First-principles data

At the CCSD(T) embedded in RPA+ level, interstitial O diffusion in AlN (net charge 0) (remark: r2SCAN's value in the smaller cell, where this and the later corrections are taken, differs from the larger cell's by 0.25 eV; this method missed its lab check) shows a migration barrier (in all three dimensions) of 2.05 eV. At the r2SCAN with HSE06 band edges level, La on Ta's site in LaTa3O9 [C2/m] (site 4i at 0.25 0 0.73, in the growth that favours it most) shows a formation energy with Fermi level in mid gap of 3.32 eV. According to PBE0, Ca on Al's site next to a vacancy of O in alpha-Al2O3 [R-3c] has a transition level above valence band (+2/+1) of 0.77 eV, a transition level above valence band (+1/0) of 4.40 eV and a transition level above valence band (0/-1) of 5.33 eV. At the r2SCAN+rVV10 with HSE06 band edges level, a Te vacancy (V_Te) in Se2TeZn3 [Cc] shows a zero phonon line (hole capture at charge +1) of 1.49 eV, a relaxation energy (hole capture at charge +1) of 1.17 eV, a mean phonon energy (hole capture at charge +1) of 13 meV, a lower bound on the Huang Rhys factor (hole capture at charge +1) of 90.0 and a classical barrier to nonradiative capture (hole capture at charge +1) of 0.02 eV. According to r2SCAN+U, a (211) slab of cubic perovskite Cl3MnRb (outermost layer a half layer of Cl, subsurface RbMnCl) has a moment within spheres of topmost atoms (Mn) of 4.24 μB. At the r2SCAN+rVV10 level, Cl6Cu2Pt [R-3] shows a formation energy of -0.7 eV per atom. At the r²SCAN level, the O-O pair (O_i–O_i) in β-N4Si3 [P63/m] (remark: O_i–O_i can rearrange into a lower defect; the host may rearrange around O_i(-2)) shows a binding energy (positive if they attract) (O_i(-2) + O_i(0) → O_i–O_i(-2)) of 1.57 eV. According to HSE06, a (01-11) slab of langasite-type Ge2La3O14SbZn3 (outermost layer La, subsurface 2 O, from the bulk band edges) has an electron affinity of 1.2 eV. According to r²SCAN, a (21-34) slab of Bi3InO6 [R-3] (outermost layer O, subsurface O and Bi2O, from the bulk band edges) has an electron affinity of 2.4 eV. At the r2SCAN with HSE06 band edges level, a Si interstitial defect (Si_i) in B-O5Ta2 [C2/c] (remark: further charges may be stable) shows an emission width at 300 K (hole capture at charge +3) of 0.68 eV. At the r2SCAN+U level, the (110) surface of Na2VO(P2O7) [P21/c] (ending in O over O and O) shows a filled surface states above valence top of 0.89 eV, an empty surface states below conduction bottom of 0.29 eV and a tensile surface stress averaged over directions of 0.1 N/m. According to HSE06, a (11-1) slab of Cu2Ga2SSe3 [C2] (outermost layer CuGaSeS, subsurface Cu, from the bulk band edges) has an electron affinity of 4.2 eV. According to r²SCAN, the (011) surface of ScRuGa [Imma] (ending in RuGa2 over Sc and, on the other side, ending in Sc over Ru) has a mean surface energy of 1.93 J/m² and a mean tensile surface stress averaged over directions of 1.7 N/m. At the r2SCAN+U level, a (0001) slab of ilmenite-type MnO3Sn [R-3] (outermost layer Mn, subsurface 3 O) shows a moment within spheres of topmost atoms (Mn) of 3.96 μB. At the r²SCAN level, a (110) slab of Ag3O4Sb [P4122] (outermost layer AgO, subsurface SbO2) shows a tensile surface stress averaged over directions of 0.1 N/m. At the HSE06 level, a (021) slab of AlPSSe3 [P1] (outermost layer SeS, subsurface AlP, from the bulk band edges) shows an electron affinity of 4.9 eV.